DFT results

bare Ru(0001), reaction SiMe2(nOct)(NMe2) → C12H28NSi* + H* (by C-H scission; SiMe2(nOct)(NMe2) = (dimethylamino)dimethyl(octyl)silane), 1.57 nm² cell | optB88-vdW//r²SCAN+rVV10 (remark: not checked against measurements) | annealed-surface reaction energy, separated reactants to adsorbed products -2.39 eV
elementary step AlH2F* + * → AlHF* + H* on Mo(110) | r²SCAN+rVV10//rev-vdW-DF2 (remark: this method puts whole depositions too far uphill) | ΔrE for separately adsorbed species -0.12 eV
methylated amorphous SiO2 (a model of SiOCH), with 2.8 Si-CH3 and 1.4 OH per nm², reaction O-H* + Hf(OiPr)4 → O-Hf(OiPr)3* + iPrOH (Hf(OiPr)4 = tetraisopropoxohafnium), 1.45 nm² cell | ωB97M-V//r²SCAN+rVV10 (remark: not checked against measurements; one patch of a glass that a learned potential made; the slab may have a lower form) | reaction energy with the products still adsorbed, referenced to the separated reactants -1.88 eV | ΔE_rxn (separated reactants → separated products) -0.84 eV | E_des of the gaseous product 1.04 eV
reaction NH* + O* → OH* + N* on Ni/Si-terminated NiSi(010) (axes b < a < c) | rev-vdW-DF2 (remark: not checked against measurements) | ΔrE for separately adsorbed species 0.65 eV
amorphous HfO2, reaction Hf-O + HBr → Hf-Br + H-O of one molecule with one Hf-O bond, at one 2.12 Å bond picked as typical, with the attacked Hf bonded to 6 O, and the leaving O to 4 Hf at angles of 89°, 102° and 137° to the bond | r²SCAN on r²SCAN+rVV10 geometries (remark: the same calculation in r2SCAN+rVV10 missed its lab check on reaction energies; a learned potential made the glass; other bonds change too; the search is unsure in glasses with a metal; the molecule falls apart with no barrier) | energy of the product minus that of the free molecule plus the empty glass 3.02 eV
H2* → 2 H* on Cp-precovered Rh(111) (2.5 Cp/nm²), surface cell area 1.57 nm² | RPBE//rev-vdW-DF2 (remark: not checked against measurements; an adsorbed state may be short-lived) | ΔrE for separately adsorbed species -0.65 eV
the reaction CH2C* + O* → CHC* + OH* on W(110) | rev-vdW-DF2 (remark: not checked against measurements) | ΔrE for separately adsorbed species 0.17 eV